First-principles data

InGaZnO₄:Ce (R3m, 11.1% substitution on the In site, [Ce] = 1.4×10²¹ cm⁻³), crystal with separate Ga and Zn layers, neutral dopants in a periodic supercell, undoped r2SCAN lattice parameters, without SOC by r²SCAN (remark: not checked against measurements; dopant states pin the Fermi level, so the carrier count is an estimate) → mean energy of the minority-spin Ce f level in the conduction band (above the valence band edge) 4.48 eV, bottom of the minority-spin Ce f level in the conduction band (above the valence band edge) 4.23 eV, top of the minority-spin Ce f level in the conduction band (above the valence band edge) 4.93 eV, filling of the minority-spin Ce f level in the conduction band 0.0 %, share on Ce of the minority-spin Ce f level in the conduction band 91 %
P63mc phase of ZnO incorporating 1.2×10²¹ Ce atoms per cm³ in place of 2.78% of its Zn atoms, neutral dopants repeated periodically, r2SCAN lattice constants of the undoped host, site symmetry m (Cs), SOC neglected by TASK on r2SCAN geometries (remark: not checked against measurements; another form is close in energy, and other methods may prefer it) → mean energy of the minority-spin Ce f level in the conduction band (above the valence band edge) 4.90 eV, bottom of the minority-spin Ce f level in the conduction band (above the valence band edge) 4.34 eV, top of the minority-spin Ce f level in the conduction band (above the valence band edge) 5.80 eV, filling of the minority-spin Ce f level in the conduction band 0.0 %, share on Ce of the minority-spin Ce f level in the conduction band 85 %